r2SCAN+rVV10 predicts that a neutral C atom on Si's site in clean Si(001)-2×1, with its top layer of Ge (2.36 nm² cell) has a mean length of the C atom's bonds to the host (in the ninth atomic layer) of 2.01 Å.